Simulation summary

formula & space group & case & functional & remark & result \\
\hline
hydrolysis of the B-O bond in B(OH)$_{2}$-OSi(OH)$_{3}$ (a borosilicate glass cluster model) by water in aqueous solution & - & alt. to lowest path found, associative mechanism, pure H₂O, 2 additional explicit H₂O & ωB97M-V/C-PCM//B3LYP-D4 & this method missed its lab check & Gibbs energy barrier at 25 °C (largest rise from the reactants or any minimum reached first) 79.1 kJ/mol \\
a-In-Zn-O (cation ratio In:Zn = 2:1) & - & In atom (neighbours O at 2.05, 2.05, 2.12, 2.16 and 2.31 Å; nearest metal Zn at 2.89 Å; 2.26 Å from the defect) at an O vacancy (charge +2; the missing O was bonded to 3 In and 1 Zn; nearest metals In at 2.3 Å, Zn at 2.4 Å, In at 2.7 Å, In at 2.8 Å and In at 3.0 Å) & HSE06 ΔSCF on r²SCAN geometries & not checked against measurements; a learned potential made the glass; includes a lasting rearrangement of the glass; without the cell's charged background, about 0.2 eV higher per unit of positive charge & core-level In 3d binding-energy shift (relative to its element's mean in the defect-free film) 0.39 eV \\
clean TiC(100) & - & ordered monolayer of the carboxylic acid C13H26O2 (R-COOH → RCOO* + ½ H2, R = dodecyl), 3.57 molecules/nm², 1 per cell & rev-vdW-DF2 & this kind of calculation missed its lab check; such tilts were far too large & tilt of the tails from the surface normal 50 degrees \\
the gas-phase abstraction Ru(C6H6)(chd) + Br → Ru(cyclo[CH2CHCHCHCHCH])(C6H6) + HBr & - & chd: 1,3-cyclohexadiene & ωB97X-D3(BJ) & - & C-H distance (reacting bond in the first reactant) 1.10 Å; C-H Mayer bond order (reacting bond in the first reactant) 0.94; Hirshfeld charge on the Ru in the first reactant 0.32 e; Hirshfeld charge on the C at the reaction site in the first reactant -0.08 e \\
As-vacancy defect near the Al$_{2}$O$_{3}$–In$_{0.5}$Ga$_{0.5}$As(001) (cation-terminated) interface & - & 7.9 Å into the In0.5Ga0.5As from interface 1, the upper cation-terminated (001) face of In0.5Ga0.5As against Al2O3, at a site bonded to 2 Ga + 2 In, Fermi level at the VBM of In0.5Ga0.5As, against grey As & HSE06 & one site in one model; the defect moves or rebonds away from this site; not converged with the cell's size; not checked against measurements & formation energy (charge -3) 5.76 eV \\
inward hopping of H at the Ru (10-11) facet & - & 1.5 H/nm², most stable surface site → most stable subsurface site within the top 2.15 Å, no tunneling correction & rev-vdW-DF2 + harmonic transition-state theory & this method missed its lab check & log10 of the rate constant in s⁻¹ (200 °C) -4.4; log10 of the rate constant in s⁻¹ (300 °C) -1.4; log10 of the rate constant in s⁻¹ (400 °C) 0.8 \\
Si$_{0.5}$Ge$_{0.5}$(100)-2×1 with one H saturating the dangling bond of each dimer atom & - & etch step F2(g) → F (on a further Ge and a further Si) + F (on the site's own Si), with the surface's Ge-Si parted (the first reaction of F2 near the Si-Ge dimer bond of (*GeH)(*Si)2SiH), at a site with one Si that starts bonded to H at 1.49, Si at 2.35, Si at 2.36 and Ge at 2.46 Å, 1.22 nm² cell & r²SCAN+rVV10 & this method missed its lab check on barriers; another bond may react more easily; no saddle was found; one random arrangement of the alloy & activation barrier (from the start of the path) 0.00 eV \\
Ta adatom on Mg(0001) & - & - & PBEsol & the same calculation in r2SCAN+rVV10 missed its lab check on metal adatoms & adsorption energy from the free atom (negative if bound) -3.308 eV \\
wurtzite GaN & P63mc & interstitial Ta, net spin 1 μB at charge +4 and 0 μB at charge +3, in a metastable form at charge +3 & HSE06 + one-dimensional multiphonon theory & the same atoms are lower as another defect; other routes probably dominate; such values missed their lab check badly, and real capture can be far faster & direct multiphonon capture cross-section at 300 K (electron capture at charge +4) 3.4e-18 cm²; direct multiphonon capture cross-section at 150 K (electron capture at charge +4) 2.5e-18 cm²; direct multiphonon capture cross-section at 450 K (electron capture at charge +4) 7e-18 cm²; direct multiphonon capture coefficient at 300 K (electron capture at charge +4) 8.9e-11 cm³/s; activation energy of the capture cross-section near 300 K (electron capture at charge +4) 0.03 eV \\
rhombohedral perovskite lanthanum aluminate & - & Co at the Al position (Co$_{Al}$), minimum-energy configuration at every charge state & r²SCAN & rough, as the host's stress is far from linear; not checked against measurements & relaxation volume (charge 0) 0.3 Å³; slope of the formation energy with tensile biaxial strain in the (001) plane (charge 0) -12 meV/%; slope of the formation energy with tensile strain under uniaxial stress along [100] (charge 0) -3 meV/% \\
gas-phase ion-pair formation e⁻ + MoF5(SMe) → MoF5⁻ + SMe⁺ (rearranged) + e⁻ & - & - & PBE0-D3(BJ)//ωB97X-D3(BJ) & not checked against measurements & thermochemical threshold energy at 0 K 6.16 eV \\
Au impurity at the fcc-Cu Σ13(320)[001] STGB & - & one segregated atom for every 0.69 nm² of boundary & r²SCAN & not checked against measurements & free-surface segregation energy from a substitutional site in bulk Cu (negative if bound) (solute left where the cleavage finds it) -0.60 eV \\
(100) surface of HfF$_{4}$ & - & ligand transfer F* + SiBr4 → Br* + SiFBr3, which hands Br to a top Hf atom (originally bonded to 6 F), in-plane supercell area: 1.52 nm2 & transition-state theory on ωB97M-V//r²SCAN+rVV10 & r2SCAN+rVV10 missed its lab check on barriers & log10 of the rate of crossing the barrier in s⁻¹ (from the gas at 1 Torr, per free site, 150 °C) -3.4; log10 of the rate of crossing the barrier in s⁻¹ (from the gas at 1 Torr, per free site, 250 °C) -2.8; log10 of the rate of crossing the barrier in s⁻¹ (from the gas at 1 Torr, per free site, 350 °C) -2.3; log10 of the rate constant of crossing the barrier in s⁻¹ (from the adsorbed state, 150 °C) 2.2; log10 of the rate constant of crossing the barrier in s⁻¹ (from the adsorbed state, 250 °C) 4.0; log10 of the rate constant of crossing the barrier in s⁻¹ (from the adsorbed state, 350 °C) 5.3 \\
Si-N bond cleavage in Si(NHSiH$_{3}$)$_{2}$(NH$_{2}$)-NH$_{2}$ (silicon nitride cluster model) by HO$_{2}$⁻ in water, O-O bond of HO$_{2}$⁻ retained & - & 3 additional explicit H₂O, etchant at 1 mol L⁻¹, associative reaction path & ωB97M-V/SMD//B3LYP-D4 & this method missed its lab check; in ωB97M-V/SMD it lies below a neighboring minimum, so is no barrier from that side & Gibbs energy of the third transition state relative to the separated reactants (Si-N breaks, 25 °C) 16.6 kJ/mol \\
α-alumina & - & Ag at the Al position (Ag$_{Al}$), charge 0, spin 1, about C3 symmetry, nucleus: O with 4 Al at 1.84 to 2.00 Å, 4.2 Å from the atom with the most spin, mean of 3 alike & DD-PBE0 on HSE06 geometries & - & isotropic ¹⁷O hyperfine coupling a -2.55 MHz; axial ¹⁷O hyperfine coupling b (A∥ = a + 2b) -1.03 MHz; quadrupole coupling eQVzz/h of ¹⁷O 2.20 MHz; net spin on the atom (in its Voronoi cell) 0.011 electrons \\
gas-phase ligand-exchange reaction SiHCl$_{3}$ + SiH$_{4}$ → SiH$_{2}$Cl$_{2}$ + SiH$_{3}$Cl & - & - & transition-state theory with Eckart tunneling on CCSD(T)//ωB97X-D3(BJ) & not checked against measurements & log10 of the rate constant in cm³ molecule⁻¹ s⁻¹ (100 °C, high-pressure limit) -41.1; log10 of the rate constant in cm³ molecule⁻¹ s⁻¹ (200 °C, high-pressure limit) -35.1; log10 of the rate constant in cm³ molecule⁻¹ s⁻¹ (300 °C, high-pressure limit) -31.1; log10 of the rate constant in cm³ molecule⁻¹ s⁻¹ (400 °C, high-pressure limit) -28.3 \\
Zr-site-substituted SrZrO$_{3}$ in the perovskite structure (4 Sn per 8 f.u.) & - & one SQS supercell relaxed to zero stress, P-1 symmetry & PBEsol & not checked against measurements & lowest zone-center optical phonon (40-atom cell, no LO-TO splitting) 71 cm-1; highest zone-center optical phonon (40-atom cell, no LO-TO splitting) 773 cm-1 \\
amorphous Nb2O5 & - & one N2 molecule, at one cell's bottleneck, in a ring of 7 Nb and 7 O atoms, centred 2 Å from the nearest atom of the undisturbed glass, closest contact N to O 2.38 Å & PBE0-D3(BJ) on r²SCAN+rVV10 geometries & not checked against measurements; a learned potential made the glass; bonds of the glass change; a lower path may be missing; the energy may include a settling of the glass & barrier to diffusion (highest point of the easiest path through the glass, relative to the lowest site) 3.01 eV \\
zircon (ZrSiO$_{4}$) & - & N at the O position (N$_{O}$), total magnetic moment 1 μB for q = +4 and 2 μB for q = +3 & r²SCAN & it has rearranged away from the named sites; the same atoms are lower as another defect; one charge is never the lowest (negative U); one vibration describes it poorly; such values missed their lab check & effective phonon energy (charge +4, along the +4/+3 configuration coordinate) 66 meV; Huang Rhys factor (charge +3, from the geometry of charge +4) 3.8; effective phonon energy (charge +3, along the +4/+3 configuration coordinate) 57 meV; emission width at 0 K (electron capture at charge +4) 0.41 eV \\
H$_{2}$ on a fluorinated bixbyite In$_{2}$O$_{3}$(111) slab with 3.4 F in bridging sites per nm² & - & adsorbed without dissociation, 0.56/nm² & r²SCAN+rVV10 & - & deformation energy of the surface 0.00 eV; deformation energy of the adsorbate 0.00 eV; interaction energy of the deformed adsorbate and surface -0.15 eV; nonlocal dispersion term of the adsorption energy -0.05 eV; zero-point energy change on adsorption 0.08 eV; highest harmonic wavenumber of the adsorbate 4273 cm-1 \\
free-standing 2H-MoSe$_{2}$ monolayer with an adsorbed Sc atom & - & - & r²SCAN+rVV10 + SOC & the same atoms are lower as another defect; such values missed their lab check & transition level above valence band (+1/0) 0.94 eV; transition level below conduction band (+1/0) 0.52 eV; transition level relative to the vacuum level (+1/0) -4.54 eV; transition level above valence band (0/-1) 1.65 eV; transition level below conduction band (0/-1) -0.18 eV; transition level relative to the vacuum level (0/-1) -3.83 eV \\
nitrided SiO2 on the polar faces of 4H-SiC & - & C atom (bonded to 4 Si at 1.81 to 1.98 Å; 2.8 Å from the defect's centre; 1.3 Å into the 4H-SiC from the interface at the Si face (0001) of 4H-SiC) at interstitial H (charge +1; 1.5 Å into the amorphous SiO2 from the interface at the Si face (0001) of 4H-SiC) in a stack & r²SCAN ΔSCF on HSE06 geometries & atoms' shifts narrowly missed their lab check; one small model of the interface; includes a wider rearrangement of the stack; atoms move off their sites & core-level C 1s binding-energy shift (relative to the same atom without the defect) 2.36 eV \\
silicon nitride Si-N scission by HF$_{2}$⁻ with NH$_{4}$⁺ (aqueous, cluster model Si(NH$_{2}$)(OH)$_{2}$-NHSiH$_{3}$) & - & associative route in 1 M pre-associated etchant with 3 extra explicit solvent waters & PBE0-D3(BJ)/SMD//B3LYP-D4 & this method missed its lab check & Gibbs energy of the reactant complex relative to the separated reactants (25 °C) -10.0 kJ/mol; Gibbs energy of the first transition state relative to the separated reactants (Si-F forms, 25 °C) 23.4 kJ/mol; Gibbs energy of the first intermediate relative to the separated reactants (adduct, 25 °C) -27.8 kJ/mol; Gibbs energy of the second transition state relative to the separated reactants (H transfer, 25 °C) 15.3 kJ/mol; Gibbs energy of the second intermediate relative to the separated reactants (adduct, 25 °C) -4.1 kJ/mol; Gibbs energy of the third transition state relative to the separated reactants (H transfer, 25 °C) 5.0 kJ/mol \\
the reaction Rh(acac)3* → Rh(acac)2* + acac* on Rh(211) precovered with 5.6 O per nm² & - & 1.78 nm² cell, acac: acetylacetonate & optB88-vdW//rev-vdW-DF2 & the same calculation in rev-vdW-DF2 missed its lab check on clean surfaces' barriers; DFT didn't follow the whole path; the clean surface's value is doubtful; it binds differently on the clean surface & energy of the transition state less that on the clean surface, both relative to the gas 1.12 eV \\
Mo at the coincidence interface between Rh(111) and bilayer graphene & - & 0.81 nm² per solute atom, 13:16 coincidence of surface unit cells, 13.9° in-plane rotation, strain in graphene of -1.6% and -1.6% & r²SCAN+rVV10 & the same calculation in r2SCAN missed its lab check; an idealized interface, with no sites tried inside the graphene; the host has moments that may be an artifact & Rice-Wang change in the work of separation per solute atom (negative if embrittling) (solute on the Rh fracture surface) 0.03 eV; change in the work of separation per area (solute on the Rh fracture surface) 0.01 J/m² \\
a-In-Ga-O (cation ratio In:Ga = 1:2) & - & O atom (bonded to 1 In and 2 Ga; 2.62 Å from the defect) at interstitial H (charge +1; as a hydroxyl; nearest metals Ga at 2.3 Å, In at 2.7 Å, Ga at 3.1 Å, In at 3.3 Å and Ga at 3.3 Å) & HSE06 on r²SCAN geometries & such values missed their lab check; a learned potential made the glass & quadrupole coupling C_Q of ¹⁷O 4.94 MHz \\
Br/Si(001)-(2×1) & - & neutral Sn atom on Si's site, 2.36 nm² simulation cell & HSE06-D3(BJ)//r²SCAN+rVV10 & r2SCAN+rVV10 missed its lab check & segregation energy from the ninth atomic layer to the sixth atomic layer (negative if favourable) -0.01 eV \\
alpha-quartz silica & - & Mg at the Si position adjacent to the Li interstitial (Mg$_{Si}$–Li$_{i}$), minimum-energy configuration at every charge state & HSE06 & not checked against measurements & change in formation energy at a hydrostatic volume change of -1.5% (charge -1, Fermi level at the valence band top) 76 meV; change in formation energy at a hydrostatic volume change of +1.5% (charge -1, Fermi level at the valence band top) -75 meV; change in formation energy at -2% biaxial strain in the (001) plane (charge -1, Fermi level at the valence band top) 244 meV; change in formation energy at +2% biaxial strain in the (001) plane (charge -1, Fermi level at the valence band top) -259 meV; change in formation energy at -1% strain under uniaxial stress along [100] in the most favourable orientation (charge -1, Fermi level at the valence band top) 8 meV; change in formation energy at +1% strain under uniaxial stress along [100] in the most favourable orientation (charge -1, Fermi level at the valence band top) -98 meV \\
TiAlN$_{2}$ & I4$_{1}$/amd, no. 141 & vanadium at the Ti position, alloy with an ordered atomic arrangement & PBEsol on r²SCAN geometries & not checked against measurements & solution energy (against bulk V and bulk Ti) 1.30 eV \\
hydroxylated m-HfO$_{2}$ (-111) bearing 2.3 on-top OH/nm² and 2.3 bridge-bonded OH/nm² & - & recoil ejection of H from the surface, PKA: outermost H with 1 H–O bond to the surface, direction: outward normal, cell: 1.31 nm², temperature: 0 K & r²SCAN & not checked against measurements & frozen-atom removal energy (to take neutral H far away with every atom frozen) 5.04 eV \\
O vacancy with 2 N in place of 2 O beside it near the interface of Al2O3 on Al0.25Ga0.75N(0001) & - & a-Al$_{2}$O$_{3}$/Al$_{0.25}$Ga$_{0.75}$N(0001) Ga-face, interface 1, 0.8 Å into the a-Al$_{2}$O$_{3}$ & HISS & one site in one model; shallow levels aren't counted & stable charge with the Fermi level at the VBM of Al0.25Ga0.75N 4 e; stable charge with the Fermi level at the CBM of Al0.25Ga0.75N -2 e \\
wet chemical oxidation of the In-P bond in InP (cluster model In(OH)$_{2}$(H$_{2}$O)-PH$_{2}$) by aqueous H$_{2}$O$_{2}$ & - & multi-step oxidation in 1 M etchant, no added explicit water molecules & ωB97M-V/SMD//B3LYP-D4 & this method missed its lab check; B3LYP-D4 and ωB97M-V disagree, so the saddle may be misplaced; probably too high, as this functional overestimates saddles with a long O-O bond; the metal has fewer neighbors than in many solids, so may react far more easily than its film; the metal may hold too few waters; ωB97M-V's barriers on metals are below measured ones & Gibbs energy barrier at 25 °C (largest rise from the reactants or any minimum reached first) 129.6 kJ/mol; log10 of the Eyring rate per bond in s⁻¹ (25 °C, 1 mol/L of etchant) -9.9 \\